r2SCAN gives tetragonal SnNi$_3$Zn$_4$Mg$_{24}$O$_{32}$(103) surface (space group No. 139) (remark: perhaps lowered by a distortion) a surface formation energy of 1.36 J m⁻².

HSE06 predicts that Tl2BeGeTe4 (space group I-42m) has a computed E$_g$^dir of 0.79 eV and a computed band gap with SOC of 0.58 eV.

r²SCAN+rVV10 gives tetragonal Pb$_3$O$_4$ (space group No. 135) a formation energy of -1.19 eV per atom. In the lab, it shows a formation enthalpy of -734.7 kJ/mol (tetragonal, 298 K).

DD-r²SCANH with spin-orbit coupling gives 1T-ZrS$_2$ a computed VBM–CBM gap of 1.86 eV. In experiments on it, the band gap is 1.82 eV.

r2SCAN predicts that Hf36SnSi17C18 (space group P-6m2) has a total magnetic moment per atom of 0.00 μB per atom.

r2SCAN predicts that orthorhombic WTiP$_2$ (space group No. 44) has a B$_0$ of 196 GPa.

r²SCAN+rVV10 gives SrCu2GeSe4 (space group Ama2) a G of 26 GPa and a Young's modulus (Y) of 67 GPa.

r2SCAN gives tetragonal AuZr$_2$Sb$_3$ (space group No. 115) a mean atomic volume of 23.1 Å³/atom.